Computed values

ordered Ba0.2Sr0.6Ca0.2O (#8)
functional: r²SCAN+D3(BJ)
remark: doubtful: it includes the strain energy of another functional's geometry
ΔE_mix vs. C2/m BaSr4O5 and C2/m BaCa4O5: 11.85 meV per atom